Simulation summary

| Compound | Space group | Theory | Electron density-of-states effective mass [m_0] | 300 K effective density of conduction-band states N_C [cm^-3] | gap to the next-higher conduction band in the same spin channel [eV] | m_h [m_0] | Hole density-of-states effective mass [m_0] | N_v at room temperature [cm^-3] |
|---|---|---|---|---|---|---|---|---|
| Bi1 Cd1 Ir1 O6 | P-31c | r²SCAN | 5.7 | 3.5e+20 | 0.17 | 1.5 | 2.7 | 1.1e+20 |